{"compound": "(H3O)Ru3O6(SO4)2", "space_group": "R3m", "method": "r2SCAN+rVV10", "remark": "the magnetic order is undecided", "magnetic moment per atom [Bohr magnetons per atom]": 0.1}